Calculated properties

| compound | space group | method | remark | result |
|---|---|---|---|---|
| AgCu7 | R-3m | r2SCAN meta-GGA | - | D(E) averaged from about 0.2 eV below to about 0.2 eV above E$_F$ 0.280 states/eV per atom |
| PtNi$_2$Zr$_5$ | P-4m2 | DFT (PBEsol) | - | atomic volume 17.7 A^3/atom |
| Ag$_4$FeLu$_5$ | P4/mmm | HSE06 hybrid DFT | doubtful | E$_{form}$ -0.25 eV atom⁻¹ |
| TaCrMg$_2$N$_4$ | P2/m | SevenNet-0 (machine-learned potential) | - | shear modulus (VRH average) 76.24 GPa; VRH-averaged elastic modulus E 202.0 GPa; VRH Poisson's ratio 0.325; longitudinal sound speed in the polycrystalline material 6.604 km s⁻¹; transverse sound velocity v$_t$ of the polycrystalline aggregate 3.364 km s⁻¹; Debye temperature from elastic constants 514.1 K |